First-principles data

Crystal, Symmetry, System, Method, Remark, Isotropic hyperfine parameter a for ¹⁷O [MHz], "Axial component of the ¹⁷O hyperfine tensor, (A∥ − A_iso)/2 [MHz]", ¹⁷O nuclear quadrupole coupling e²Qq/h [MHz], ηQ, N↑ − N↓ in the atom's Voronoi cell [electrons], s-projected spin magnetization within the atom's PAW sphere [electrons]
wurtzite ZnO, "P6_3mc, hexagonal", "silver-nitrogen pair (Ag_Zn–N_O), charge +1, spin 1/2, about Cs symmetry, nucleus: O with 4 Zn at 1.95 to 1.99 Å, 4.78 Å from the atom with the most spin, mean of 2 alike", HSE06, this charge is never the stable one; the ground state is unsure, 7.51, 2.45, -0.90, 0.26, -0.016, -0.001